Simulation summary

At the r2SCAN+rVV10 level, a free-standing Hf0.5Zr0.5O2 slab (parent phase: polar orthorhombic Pca21, orientation: (011), cation layers: 8) (polar axis: c, cation order: alternating Hf/Zr planes, biaxial strain: -1.5%, adsorbates: none) (remark: not checked against measurements; includes the effect of the field from its faces' net charge; it may have no barrier to the lower form; only metastable) shows an excess stress per surface in the direction of the 5.17 Å cell edge (positive values tensile) of -1.71 N/m, a half the slab's total excess 2D stress perpendicular to the 5.17 Å lattice vector (tensile positive) of 1.75 N/m and an absolute excess shear stress per surface along the 5.17 Å lattice vector of 2.35 N/m.